DFT results

Compound; Space group; Case; Functional; Remark; Result
SiBiTe3; -; 2D sheet; rMS-RPBEl; -; electron affinity 3.77 eV
ZrTi2WC4; C2/m; -; r²SCAN; -; formation energy -0.79 eV per atom
Hf2Ta2TeSe; Imma; -; rVV10; -; volume 22.7 Å³ per atom
(010)-oriented PbClBr surface; Pnma; 9.1 Å film; HISS; -; ionization energy 7.90 eV
Ca2CrN3; P-1; (100) surface, 4.7 Å film; GGA-PBEsol; -; ionization energy 2.77 eV
Ta2W2MoS10; -; V(S)⁰ (next to 1 Ta and 2 W) in a sheet, 30-atom cell, from the pure elements; rev-vdW-DF2; doubtful: it includes the strain energy of another functional's geometry; formation energy 3.45 eV
(100)-oriented CaIrFeGe2 surface; I-4m2; 8.1 Å film; r²SCAN; doubtful: it includes the strain energy of another functional's geometry; surface energy 1.23 J/m²
La4FeCuCo2Ge8; Cm; -; LDA; -; density of states within about 0.4 eV of the Fermi level 0.582 states/eV per atom
InGa4Al3P8; P-4m2; H(i)⁰, 32-atom cell; AM05; -; "calculated widest gap near the Fermi level 0.551 eV; calculated gap between filled and empty levels 0.000 eV"
Na2CdSiSe2S2; C2; -; PET-OMAD-S (machine-learned potential); -; volume 21.8 Å³ per atom
In5As2P2Sb; P1; -; r²SCAN; -; "density 5.282 g/cm³; mean distance to the nearest neighbour 2.607 Å; lattice constant a 6.116 Å; lattice constant b 7.482 Å; lattice constant c 7.485 Å; mean distance from As to its 4 nearest neighbours 2.649 Å"
Mg3LuSc2N3O3; C2/m; -; LDA; -; electron effective mass 0.15 electron masses
Au5Ag6Ga; -; slab model of the (001) surface, about 12 Å thick ({110} on the underlying tetragonal axes), with Li for the outermost Ag; HSE; -; calculated band gap 0.00 eV
(010)-oriented CoCrP2 surface; Pmc21; 11.5 Å film; r²SCAN+rVV10; -; work function 4.04 eV
TiTeSe2; Pm; -; SCAN+rVV10; doubtful: it includes the strain energy of another functional's geometry; energy of mixing from TiSe3 and TiTe3 in the P21/m structure 8.884 meV/atom
CrRh2Se4; P-1; Ir substituting for Rh, 1 in 8; HSE; -; "density of states within about 0.4 eV of the Fermi level 0.147 states/eV per atom; net spin moment of the cell 0.002 μB; largest spin moment on one atom 3.544 μB"
CrCuAl; P4/nmm; Cu(Al)⁰, 24-atom cell; GGA-PBEsol; -; "density of states within about 0.4 eV of the Fermi level 0.497 states/eV per atom; spin polarisation near the Fermi level 0.06 %; net spin moment of the cell 0.138 μB; largest spin moment on one atom 0.172 μB"
IrPt3Ge4; Pm; V(Pt)⁰ (site 1 of 3), 32-atom cell, from the pure elements; r²SCAN-L; doubtful: it includes the strain energy of another functional's geometry; formation energy 0.91 eV
Fe3CoPtNi3; Fmmm; V(Pt)⁰, 32-atom cell; GGA-PBEsol; -; "mean outward shift of the defect site's first shell of neighbours -0.065 Å; largest shift of a host atom 0.094 Å"
KICl2 (potassium dichloroiodate); R-3m; H(i)⁰, 28-atom cell, from the pure elements; HSE; -; formation energy 0.47 eV
(010)-oriented RuBiSb surface; P21/c; 13.6 Å film; AM05; doubtful; work function 4.29 eV
Ti2Ru3Ir3Al4; Imm2; Al(Ru)⁰ (site 2 of 3), 24-atom cell, from the pure elements; rev-vdW-DF2; doubtful: it includes the strain energy of another functional's geometry; formation energy 1.52 eV
La3ZnO; Imma; V(La)⁰ (13-fold site), 30-atom cell, from the pure elements; MACE-MPA-0 (machine-learned potential); doubtful: a label or description may not fit the structure that was computed; formation energy 1.04 eV
CdCl2 (cadmium chloride); -; V(Cl)⁰ in a sheet, 36-atom cell; WC; -; "net spin moment of the cell 1 μB; largest spin moment on one atom 0.056 μB"
TiCr3C2Si2; P3m1; Cl(C) (next to 3 Cr and 3 Ti), 1 in 8; GGA-PBEsol; doubtful; net spin moment of the cell 2.566 μB
WMo15; Cmmm; neutral Mo vacancy (site 1 of 7), 32-atom cell; GGA-PBEsol; -; density of states within about 0.4 eV of the Fermi level 0.660 states/eV per atom
(110)-oriented Rh2NiGe surface; Fm-3m; 8.3 Å film; HSE; doubtful: the cells may be in different spin or electronic states, so their differences needn't come from the stated change; "density of states within about 0.2 eV of the Fermi level 0.295 states/eV per atom; spin polarisation near the Fermi level 19.57 %; largest spin moment on one atom 1.354 μB"
PoSbI; C2/m; Te(I), 1 in 12; HSE06+D3(BJ); -; "calculated widest gap near the Fermi level 0.580 eV; calculated gap between filled and empty levels 0.000 eV"
Ag8Al7Sn; Cm; far pair; r²SCAN; -; shortest distance between the two Sn atoms 4.846 Å
In3GaPAs3; P1; -; r²SCAN; -; "calculated widest gap near the Fermi level 0.306 eV; calculated gap between filled and empty levels 0.306 eV"
V2Al3; P4132; (001) surface, 6.6 Å film; r²SCAN; -; "mean distance to the nearest neighbour 2.529 Å; distance between the film's outermost nuclei 5.844 Å; shortest distance between two atoms 2.214 Å"
(010)-oriented IrSbP surface; P21/c; 9.3 Å film; SevenNet-0 (machine-learned potential); -; surface energy 0.67 J/m²